(0001)-oriented β-Si3N4 surface, 5.9 Å slab by DFT-LDA -> ionization energy 6.59 eV
(110)-oriented Hf1 O4 Zr1 surface (space group I41/a, #88), 3.6 Å slab by DFT (PBE) -> electron affinity 2.46 eV